Pnma GdAlO3(110) on P42/mnm TiO2(101)
functional: r2SCAN+rVV10
work of separation: 2.22 J/m²
shortest distance across: 1.79 Å
interface dipole: -0.573 eV